## dissociation of [Co(C₆H₅O₂)(H₂O)₄]⁺ into [Co(C₆H₄O₂)(H₂O)₄] and H⁺ in aqueous solution, ligand, in any protonation state: catecholate
ωB97M-V/SMD//B3LYP-D4 with no outer waters and a literature proton hydration energy results
remark: this method missed its lab check; the method's mean absolute error on like measurements is 4.1 log units
acid dissociation constant (pKa) at 25 °C: 6.1
Δ_rG° at 25 °C: 34.6 kJ mol⁻¹